Calculations on the third TS in the Mo-O bond-breaking reaction between HF2⁻(aq) and the MoO3 model cluster MoO2(OH)-OMoO2OH (2 further explicit waters, etchant at 1 mol/L, a path on which the metal first binds the new group; at this point: H transfer) with B3LYP-D4/C-PCM yield a Mo-O distance (bond to the leaving group) of 2.023 Å and a magnitude of the imaginary frequency of 581 cm-1.
With ωB97X-D3(BJ), we obtain for the gas-phase protolysis Mo((CH3)3CN)2Cl2 + HCOOH → Mo((CH3)3CN)2(HCOO)Cl + HCl a Mo-O distance (new bond in the first product) of 2.16 Å, a Mo-O Mayer bond order (new bond in the first product) of 0.89, a Hirshfeld charge on the Mo in the first product of 0.75 e, a H-Cl distance (new bond in the second product) of 1.28 Å and a H-Cl Mayer bond order (new bond in the second product) of 0.99.